Simulation summary

Compound & Space group & Theory & Result \\
\hline
MgAl & P4/mmm & r2SCAN & electrons per atom (filled shells, Al 3p) 2.8; band centre from the Fermi level (filled shells, Al 3p) -3.12 eV \\
monoclinic AgGa3Zr3 & C2/m, monoclinic & r2SCAN & electrons per atom (filled shells, Ga 4p) 2.5; band centre from the Fermi level (filled shells, Ga 4p) -2.49 eV \\